According to r2SCAN, Ti on an Al site at the Σ3 (112)[1-10] symmetric tilt grain boundary of L1_2-ordered Al3Sc (substituting for Al 2.8 Å from the boundary plane, one solute atom per 1.64 nm²) (remark: not checked against measurements) has an E_seg vs. substitutional solute in bulk Al3Sc (E_seg < 0: segregation favored) of -0.21 eV.